First-principles data

At the optB88-vdW//r2SCAN+rVV10 level, the reaction O-H* + Ru(EtCp)2 → O-Ru(EtCp)* + EtCpH (Ru(EtCp)2 = bis(ethylcyclopentadienyl)ruthenium) at a full inhibitor layer of aniline (bound by aniline + OH* → C6H6N* + H2O; 4.2 per nm²), less one molecule per cell, on amorphous HfO2 with 6.7 OH/nm² (surface cell area 1.19 nm²) (remark: not checked against measurements; one patch of a glass that a learned potential made) shows an adsorbed-product state energy with respect to the isolated reactants of 0.40 eV and an E(separated products) − E(separated reactants) of 1.35 eV.
According to HSE06-D3(BJ)//r2SCAN+rVV10, the reaction Ru(cymene)(chd·H)* + H2 → Ru(chd·H)(H2)* + cymene (with further changes of bonds) on methylated amorphous SiO2 (a model of SiOCH), with 2.8 Si-CH3 and 1.4 OH per nm², carrying the product of O-H* + Ru(cymene)(chd) → O-Ru(cymene)(chd·H)* (surface cell area 1.45 nm²) (remark: not checked against measurements; one patch of a glass that a learned potential made; other bonds change too; the slab may have a lower form) has an adsorbed-product state energy with respect to the isolated reactants of 0.41 eV, an E(separated products) − E(separated reactants) of 1.24 eV and an E_des of the gaseous product of 0.84 eV.
According to r2SCAN+rVV10, the reaction GaCl3(g) → GaCl2* + Cl* (dissociative adsorption; the two halves go to the two atoms of one dimer) at whichever two nearby dimer atoms give the lowest path (bare Si and bare Si) on clean Si(001)-2×1 (2.36 nm² cell) (remark: not checked against measurements) has a reaction energy with the separated reactants as the zero of energy, to the product of -2.95 eV.
According to RPBE//r2SCAN+rVV10, the reaction NMe2* → NMe* + CH3* (ligand's decomposition on a metal; following HNMe2 → NMe2* + H) on adsorbate-free Mo(110) (1.12 nm² supercell) (remark: not checked against measurements) has a net energy change on reaction, ΔE of -1.25 eV and a best-site reaction energy to the product, among the sites sampled of -1.40 eV.
According to rev-vdW-DF2, the reaction Ru(chd)(CO)* → Ru(CO)* + chd* on Ru(0001) (chd: 1,3-cyclohexadiene) (remark: this method puts whole depositions too far uphill) has a ΔrE for separately adsorbed species of 0.10 eV.
At the r2SCAN+rVV10 level, the etch step *RhBr2 + *Br → RhBr3(g) (the Rh is an adatom, and takes Br from the terrace) on Rh(111) with 4.0×10¹⁴ Br/cm² on its terrace (0.99 nm² supercell) (remark: not checked against measurements; r2SCAN+rVV10's magnetism here may be an artefact; the open-shell product is less sure) shows a reaction energy including product desorption of 5.40 eV and a desorption energy of the gas-phase product from its most stable adsorbed configuration found of 5.53 eV.
At the r2SCAN+rVV10 level, the etch step F2(g) → 2 F (together on the site's own Si), with the surface's Ge-Si and Si-H parted (the first reaction of F2 near the Si-Ge dimer bond of (*Ge)2(*GeH)SiH) on Si0.5Ge0.5(100)-(2×1), with one H on each dimer atom (at a site where one Ge atom starts bonded to H at 1.54, Si at 2.40, Si at 2.41, Si at 2.44 Å, 1.22 nm² cell) (remark: not checked against measurements; one random arrangement of the alloy; other bonds change too) shows a reaction energy with the separated reactants as the zero of energy of -7.38 eV.
At the rev-vdW-DF2//r2SCAN+rVV10 level, the reaction O-H* + MoCp2H2 → O-MoH2(C5H5)* + CpH (MoCp2H2 = bis(cyclopentadienyl)dihydridomolybdenum) on amorphous Al2O3 with 7.2 OH per nm² (1.11 nm² cell) (remark: not checked against measurements; one patch of a glass that a learned potential made; the slab has a lower form) shows an adsorbed-product state energy with respect to the isolated reactants of -0.02 eV, an E(separated products) − E(separated reactants) of 0.61 eV and an E_des of the gaseous product of 0.63 eV.